Computed values

With PET-OMat-S (machine-learned potential), we obtain for NiSi2 in Fm-3m (+5.4% shear strain between [001] and [110]) (remark: without LO-TO splitting) a highest Γ-point phonon frequency of 318 cm⁻¹.
With AM05, we obtain for AlPt2 in I4/mmm, tetragonal (remark: without LO-TO splitting) a highest Γ-point phonon frequency of 358 cm⁻¹.
With PET-OMat-S (machine-learned potential), we obtain for As3Ga3In2P2 in R3m, rhombohedral (remark: without LO-TO splitting) a highest Γ-point phonon frequency of 342 cm⁻¹.
Calculations on AgCl2Rb in P-3m1, trigonal with PW91 (remark: without LO-TO splitting) yield a highest Γ-point phonon frequency of 171 cm⁻¹.